Computed values

HSE06 ΔSCF gives a Si atom (bonded to 1 O at 1.67 Å and 3 Si at 2.32 to 2.44 Å; 1.8 Å into the Si0.75Ge0.25 from the interface) in a stack of SiO2 on fully relaxed (001) Si0.75Ge0.25 (remark: atoms' shifts narrowly missed their lab check; one small model of the interface; the alloy is an ordered stand-in; the frozen core made Si's shifts 12% too large in test molecules) a silicon 2p binding energy minus its average over the interior of the Si0.75Ge0.25 of 0.90 eV.

r²SCAN ΔSCF on HSE06 geometries predicts that a Si atom (bonded to 2 O at 1.59 to 1.61 Å, 1 Cl at 2.10 Å and 1 Si at 2.38 Å; bonded to the added Cl; 0.6 Å into the Si from the interface) at a regular Si-Si bond with added H and Cl (charge 0; 1.0 Å into the Si from the interface) in a stack of SiO2/Si(001) stack (structure 2) (remark: atoms' shifts narrowly missed their lab check; one small model of the interface; the frozen core made Si's shifts 12% too large in test molecules) has a Si 2p binding energy shift with respect to the same atom without the defect of 1.01 eV.

PBEsol ΔSCF on r²SCAN geometries gives interstitial W in 4H-SiC [P63mc] (4H polytype, charge +2, atom: Si with 3 C at 1.76 to 1.92 Å and 1 W at 2.24 Å, 2.2 Å from the defect) (remark: such values missed their lab check; the frozen core may make Si's shifts 10 to 20% too large) a silicon 2p core-electron binding energy minus its value at the same site in the defect-free lattice of 0.98 eV and a Si 2p BE shift referenced to the mean over Si sites in the pristine host of 1.00 eV.

PBEsol ΔSCF on r²SCAN geometries predicts that interstitial silicon in c-silicon (charge 0, atom: Si with 7 Si at 2.32 to 2.93 Å, part of the defect) (remark: such values missed their lab check; one k-point can split like atoms by about 0.3 eV; the frozen core may make Si's shifts 10 to 20% too large) has a Si 2p core-level shift (CLS) referenced to the ideal bulk crystal of 0.02 eV.